We ran r²SCAN on the (10-1) monoclinic FeNiSi2 surface in P21 and found that its work function is 5.0 eV.
We ran r2SCAN+U on triclinic Cr2Ti2O7 in P-1 and found that its magnetic moment is 0.0 μB/atom.
We ran r2SCAN+U on orthorhombic Ti3Ta2V4WO20 in Cmmm and found that its largest atomic moment is 1.52 μB, its magnetisation is 0.00 T and its lead of parallel spins over the best other order is -12 meV per magnetic atom.
When rhombohedral ScWC2 in R-3m is calculated with r²SCAN, the root-mean-square Fermi velocity is 5.35 10⁵ m/s, the plasma frequency along a is 5.34 eV, the plasma frequency along b is 5.34 eV and the plasma frequency along c is 4.98 eV.
We ran r2SCAN+rVV10 on rhombohedral LiBi3Te2 in R-3m and found that its shear modulus is 19 GPa and its Young's modulus is 47 GPa.
We ran G0W0@r2SCAN (with r2SCAN's spin-orbit coupling added) on rhombohedral ScI3 in R-3c and found that its theoretical least direct gap by G0W0 with spin-orbit coupling is 2.93 eV and its theoretical excess of the least direct gap over the band gap by G0W0 with spin-orbit coupling is 0.00 eV.
When the (010) orthorhombic NaGa3N3H surface in Cmc21 is calculated with r²SCAN, the ionization potential is 2.4 eV.
We ran r2SCAN, from the Fermi surface on filled skutterudite YFe4P12 and found that its mean plasma frequency is 1.60 eV.
When tetragonal Cu2ZnO3 in I-4m2 (temperature: 300) is calculated with Boltzmann equation in r2SCAN+U (remark: without scattering by spins), the mean lattice thermal conductivity in r2SCAN+U at 300 K is 27.8 W/(m K), the lattice thermal conductivity in its worst direction at 300 K by the Boltzmann equation in r2SCAN+U is 8.60 W/(m K) and the ratio of the best direction's lattice thermal conductivity to the worst's at 300 K by the Boltzmann equation in r2SCAN+U is 4.34.
We ran r2SCAN+U on orthorhombic Y2Cu2O5 in Pnma and found that its magnetic moment is 0.0 μB/atom.
When tetragonal Ag2AlBSe4 in I-4 is calculated with r²SCAN, the magnetic moment is 0.0 μB/atom.
When rhombohedral BaInTeI in R3m (temperature: 300) is calculated with Boltzmann equation in PET-MAD, on a structure that the potential relaxed and DFT didn't, the mean width of the phonons, as a share of their frequency, at 300 K by the Boltzmann equation in a learned potential is 4.10 %.
In the lab, PbTiO3 (P4mm) shows a refractive index of 2.75 (tetragonal, at 589 nm). We ran r2SCAN, of the electrons alone, at long wavelengths on tetragonal perovskite PbTiO3 and found that its birefringence is 0.065 and its refractive index is 2.437.
When trigonal Cu7S3Cl4 in P3m1 is calculated with r²SCAN, the formation energy is -0.5 eV/atom.
When orthorhombic Sc5MoTcC7 in Amm2 is calculated with r²SCAN, the largest atomic moment is 0.16 μB, the magnetisation is 0.00 T, the size of the spin polarisation at Fermi level is 0.00 % and the lead of parallel spins over the best other order is -41 meV per magnetic atom.
When chalcopyrite ZnSnN2 in I-42d is calculated with r2SCAN+rVV10, the formation energy is -0.1 eV/atom.